## Si: the Si(001) surface with 1 C, 1 O and 2 H added, and 1 Si removed, structure 91c06b
PBEsol results
energy from the start: 0.02 eV

## HfO2: monoclinic HfO2 with 1 Al and 1 N added, and 1 Hf and 2 O removed, in charge state −2, structure 78f0c5
r2SCAN results
energy from the start: -0.24 eV